## amorphous SiO2 with 4.1 OH per nm², reaction O-[C4H12NSi]* + MoCp2H2 → O-MoH(C5H5)2* + [C4H12NSi]H (MoCp2H2 = bis(cyclopentadienyl)dihydridomolybdenum) at a full inhibitor layer of bis(dimethylamino)dimethylsilane (bound by SiMe2(NMe2)2 + H* → SiC4H12N* + C2H7N; 2.1 per nm²), less one molecule per cell,, 1.45 nm² cell
rev-vdW-DF2//r2SCAN+rVV10 results
remark: not checked against measurements; an unconfirmed saddle; one patch of a glass that a learned potential made; the reference layer relaxed to a lower form; the slab has a lower form
transition-state energy (relative to the separated reactants): 2.17 eV
activation barrier (from the adsorbed state): 2.85 eV

## single Al_Si defect in the first atomic layer of Ni/Si-terminated NiSi(010), indexed with b < a < c
rev-vdW-DF2 results
height of Al above the clean surface's top atoms: 0.12 Å
displacement of Al from the lattice site: 0.19 Å
distance from Al to the nearest Ni: 2.41 Å
distance from Al to the nearest Si: 2.70 Å
Bader charge of Al: 1.22 e
largest displacement of a host atom: 0.09 Å